{"compound": "ScAl₃O₆", "space_group": "No. 146", "system": "+1.2% strain applied along the [0001] axis", "method": "GGA-PBEsol", "strain-induced change in total energy [meV per atom]": 1.286, "tension-positive uniaxial stress [GPa]": 3.725}
{"compound": "orthorhombic tridymite (silica)", "space_group": "No. 20", "system": "strained +1.12% in shear between [001] and [010]", "method": "non-SCC DFTB (tight binding)", "strain-induced change in total energy [meV per atom]": 0.178, "stress in shear [GPa]": 0.363}
{"compound": "ordered Hf₀.₅Zr₀.₅S₂", "space_group": "No. 10", "system": "strained +6.75% in shear between [010] and [100]", "method": "PBE+D3(BJ)", "strain-induced change in total energy [meV per atom]": 3.834, "stress in shear [GPa]": 0.820}
{"compound": "Pb₂GeSe₃", "space_group": "No. 164", "system": "-0.5% biaxial strain parallel to (10-10)", "method": "GGA-PBEsol", "strain-induced change in total energy [meV per atom]": 0.446, "half-trace of the in-plane stress tensor (compression negative) [GPa]": -0.497}
{"compound": "nickel chromite", "space_group": "No. 227", "system": "-0.75% strain applied along the [001] axis", "method": "rigid-ion Morse (force field)", "strain-induced change in total energy [meV per atom]": 0.266, "tension-positive uniaxial stress [GPa]": -1.060}
{"compound": "magnetite (Fe3O4)", "space_group": "Fd-3m", "system": "+2% uniaxial strain along [001]", "method": "SevenNet-l3i5 (machine-learned potential)", "strain-induced change in total energy [meV per atom]": 1.447, "tension-positive uniaxial stress [GPa]": 2.089}
{"compound": "ordered Hf₀.₂₅Ti₀.₇₅O₂", "space_group": "No. 65", "system": "+0.75% biaxial strain parallel to (010)", "method": "CHGNet 0.3.0 (machine-learned potential)", "strain-induced change in total energy [meV per atom]": 2.085, "half-trace of the in-plane stress tensor (compression negative) [GPa]": 3.912}
{"compound": "Ca₂CuFeO₄", "space_group": "No. 123", "system": "+1.2% biaxial strain parallel to (001)", "method": "SevenNet-l3i5 (machine-learned potential)", "strain-induced change in total energy [meV per atom]": 4.140, "half-trace of the in-plane stress tensor (compression negative) [GPa]": 4.385}
{"compound": "WSSe", "system": "two-dimensional crystal, uniaxial strain εxx = +4%, x ∥ shortest lattice vector", "method": "Stillinger-Weber (force field)", "strain-induced change in total energy [meV per atom]": 17.10, "uniaxial membrane stress (negative in compression) [N/m]": 4.487}
{"compound": "HfTaSe₄", "system": "two-dimensional crystal, -2% in-plane uniaxial strain perpendicular to the shortest lattice vector", "method": "PET-OMat-S (machine-learned potential)", "strain-induced change in total energy [meV per atom]": 3.411, "uniaxial membrane stress (negative in compression) [N/m]": -1.488}
{"compound": "Li₅AgCl₆", "space_group": "No. 164", "system": "-4.5% strain applied along the [1-100] axis", "method": "GGA-PBEsol", "strain-induced change in total energy [meV per atom]": 5.632, "tension-positive uniaxial stress [GPa]": -2.375}
{"compound": "RbSn₂AsBr₂", "space_group": "No. 187", "system": "strained +2.25% in shear between [1-100] and [11-20]", "method": "LAK", "remark": "doubtful: the cell may not be fully relaxed", "strain-induced change in total energy [meV per atom]": 0.574, "stress in shear [GPa]": 0.238}
{"compound": "Ba2TiSnO6", "space_group": "P4/mmm", "system": "+2% biaxial strain in the (001) plane, other dimensions held", "method": "rigid-ion Morse (force field)", "strain-induced change in total energy [meV per atom]": 11.12, "half-trace of the in-plane stress tensor (compression negative) [GPa]": 6.278}
{"compound": "HfZr3O8", "space_group": "C222", "system": "+1.5% biaxial strain in the (001) plane", "method": "GGA-PBE", "strain-induced change in total energy [meV per atom]": 3.459, "half-trace of the in-plane stress tensor (compression negative) [GPa]": 2.549}
{"compound": "La₂VMoN₄", "space_group": "No. 187", "system": "under biaxial strain of +3% in the (0001) plane, other dimensions fixed", "method": "PET-MAD-S 1.6 (machine-learned potential)", "strain-induced change in total energy [meV per atom]": 26.34, "half-trace of the in-plane stress tensor (compression negative) [GPa]": 10.54}
{"compound": "Nb₄AlC₃", "space_group": "No. 194", "system": "strained +1.2% in shear between [1-100] and [11-20]", "method": "MACE-MPA-0 (machine-learned potential)", "strain-induced change in total energy [meV per atom]": 0.741, "stress in shear [GPa]": 1.511}
{"compound": "Au₂ZnSnTe₄", "space_group": "No. 121", "system": "strained +3.38% in shear between [110] and [001]", "method": "PBEsol+D3", "remark": "doubtful: it includes the strain energy of another functional's geometry", "strain-induced change in total energy [meV per atom]": 2.103}
{"compound": "IrRhPd₂", "space_group": "No. 12", "system": "-2% strain applied along the [001] axis", "method": "MACE-MPA-0 (machine-learned potential)", "strain-induced change in total energy [meV per atom]": 5.783, "tension-positive uniaxial stress [GPa]": -6.338}
{"compound": "TiPt₃Si₄", "space_group": "No. 6", "system": "+1.5% biaxial strain parallel to (001)", "method": "PET-MAD-S 1.6 (machine-learned potential)", "strain-induced change in total energy [meV per atom]": 4.348, "half-trace of the in-plane stress tensor (compression negative) [GPa]": 2.941}
{"compound": "TiNbN₂", "space_group": "No. 123", "system": "-0.8% strain applied along the [001] axis", "method": "GGA-PBEsol", "strain-induced change in total energy [meV per atom]": 1.297, "tension-positive uniaxial stress [GPa]": -5.101}
{"compound": "Y3ScCu4", "space_group": "Im-3m", "system": "-3% biaxial strain in the (001) plane", "method": "r²SCAN", "remark": "doubtful", "strain-induced change in total energy [meV per atom]": 12.98}
{"compound": "2H-aluminum nitride", "system": "-0.5% biaxial strain parallel to (0001)", "method": "GGA-PBE", "strain-induced change in total energy [meV per atom]": 0.793, "half-trace of the in-plane stress tensor (compression negative) [GPa]": -2.294}
{"compound": "ferroelectric LiTaO3", "space_group": "R3c", "system": "-0.5% uniaxial strain along [11-20]", "method": "GGA-PBEsol", "strain-induced change in total energy [meV per atom]": 0.230, "tension-positive uniaxial stress [GPa]": -1.030}
{"compound": "Mg₂Zn₄SSe₅", "space_group": "No. 156", "system": "+1.6% biaxial strain parallel to (0001)", "method": "GGA-PBE", "strain-induced change in total energy [meV per atom]": 3.856, "half-trace of the in-plane stress tensor (compression negative) [GPa]": 1.568}
{"compound": "Ni₂In₃", "space_group": "No. 164", "system": "under biaxial strain of +1.5% in the (11-20) plane, other dimensions fixed", "method": "MACE-MPA-0 (machine-learned potential)", "strain-induced change in total energy [meV per atom]": 5.130, "half-trace of the in-plane stress tensor (compression negative) [GPa]": 2.874}
{"compound": "Ge₅C", "space_group": "No. 189", "system": "-1% biaxial strain parallel to (0001)", "method": "PET-MAD-S 1.6 (machine-learned potential)", "strain-induced change in total energy [meV per atom]": 2.579, "half-trace of the in-plane stress tensor (compression negative) [GPa]": -2.272}
{"compound": "WNbCSi", "space_group": "No. 160", "system": "+2.4% biaxial strain parallel to (0001)", "method": "MACE-MPA-0 (machine-learned potential)", "strain-induced change in total energy [meV per atom]": 9.743, "half-trace of the in-plane stress tensor (compression negative) [GPa]": 4.648}
{"compound": "ordered Mg₀.₂₅Zn₀.₇₅O", "space_group": "No. 38", "system": "+0.75% strain applied along the [001] axis", "method": "CHGNet 0.3.0 (machine-learned potential)", "strain-induced change in total energy [meV per atom]": 0.146, "tension-positive uniaxial stress [GPa]": 0.532}
{"compound": "tetragonal barium titanate", "space_group": "No. 99", "system": "-0.75% biaxial strain parallel to (001)", "method": "GGA-PBE", "strain-induced change in total energy [meV per atom]": 1.033, "half-trace of the in-plane stress tensor (compression negative) [GPa]": -1.624}
{"compound": "Tl3AsSe2S", "space_group": "Cm", "system": "+1.6% uniaxial strain along [001], other dimensions held", "method": "LDA", "strain-induced change in total energy [meV per atom]": 0.858, "tension-positive uniaxial stress [GPa]": 0.645}
{"compound": "wurtzite silicon carbide", "system": "-0.5% strain applied along the [0001] axis", "method": "Vashishta (force field)", "strain-induced change in total energy [meV per atom]": 0.236, "tension-positive uniaxial stress [GPa]": -1.474}
{"compound": "Ba₂LaNbO₆", "space_group": "No. 12", "system": "-1% biaxial strain parallel to (100)", "method": "PET-OMAD-S+D3(BJ) (machine-learned potential)", "strain-induced change in total energy [meV per atom]": 2.367, "half-trace of the in-plane stress tensor (compression negative) [GPa]": -2.439}